Within HSE, Cs2PbGeI6 (P4/mmm) is found to have a theoretical energy band gap of 1.46 eV.